{"formula": "beta-Ga2O3", "sg": "C2/m", "case": "Ir on Ga's site, charge +2, spin 1, on the Ga site with 6 O at a mean 2.00 Å, about Cs symmetry, nucleus: Ga with 4 O at 1.81 to 1.94 Å, 3.39 Å from the atom with the most spin", "xc": "r2SCAN on HSE06 geometries", "remark": "the isotropic part lacks core polarization; in a test radical the isotropic part was over 25% off the all-electron value", "⁶⁹Ga isotropic hyperfine coupling [MHz]": 7.83, "axial hyperfine coupling constant b of ⁶⁹Ga (with A∥ = a + 2b) [MHz]": 2.00}
{"formula": "gallium nitride (GaN)", "case": "In–vacancy defect pair (InGa–VN), charge 0, spin 1/2, about Cs symmetry, nucleus: Ga with 3 N at 1.93 to 1.97 Å, 3.32 Å from the atom with the most spin, mean of 2 alike", "xc": "DD-PBE0 on HSE06 geometries", "remark": "the isotropic part lacks core polarization", "⁶⁹Ga isotropic hyperfine coupling [MHz]": 572, "axial hyperfine coupling constant b of ⁶⁹Ga (with A∥ = a + 2b) [MHz]": 25.9}
{"formula": "HZO (HfZrO4)", "sg": "No. 7", "case": "Ga–Ga defect pair (GaHf–GaHf), polar orthorhombic phase, Hf and Zr in alternate (001) planes, charge -1, spin 1/2, about C1 symmetry, nucleus: Ga with 4 O at 1.90 to 1.97 Å, part of the defect, 2.7 Å from the atom with the most spin", "xc": "PBEsol on HSE06 geometries", "remark": "this charge is never the stable one; the isotropic part lacks core polarization", "⁶⁹Ga isotropic hyperfine coupling [MHz]": -15.0, "axial hyperfine coupling constant b of ⁶⁹Ga (with A∥ = a + 2b) [MHz]": 0.41}
{"formula": "gallium arsenide (GaAs)", "case": "B–vacancy defect pair (BGa–VAs), charge 0, spin 1/2, about Cs symmetry, nucleus: Ga with 3 As at 2.50 to 2.62 Å and 1 Ga at 2.86 Å, 4.15 Å from the atom with the most spin, mean of 2 alike", "xc": "HSE06 hybrid DFT", "remark": "this charge is never the stable one; rough, as it's sensitive to the k-mesh; the isotropic part lacks core polarization", "⁶⁹Ga isotropic hyperfine coupling [MHz]": 55.0, "axial hyperfine coupling constant b of ⁶⁹Ga (with A∥ = a + 2b) [MHz]": 1.43}
{"formula": "zinc-blende GaP", "sg": "F-43m", "case": "Ga on P's site, charge -1, spin 1/2, about Cs symmetry, nucleus: Ga with 1 Ga at 2.35 Å and 3 P at 2.37 to 2.38 Å, 2.35 Å from the atom with the most spin", "xc": "DD-PBE0 on HSE06 geometries", "remark": "the isotropic part lacks core polarization", "⁶⁹Ga isotropic hyperfine coupling [MHz]": -53.9, "axial hyperfine coupling constant b of ⁶⁹Ga (with A∥ = a + 2b) [MHz]": -0.39}
{"formula": "InGaZnO4", "sg": "P2/m", "case": "Ga on Zn's site next to Li on Zn's site, Ga and Zn ordered in rows, charge +1, spin 1/2, about C1 symmetry, nucleus: Ga with 4 O at 1.83 to 1.88 Å, 2.65 Å from the atom with the most spin", "xc": "HSE06 hybrid DFT", "remark": "the isotropic part lacks core polarization", "⁶⁹Ga isotropic hyperfine coupling [MHz]": -37.0, "axial hyperfine coupling constant b of ⁶⁹Ga (with A∥ = a + 2b) [MHz]": -0.50}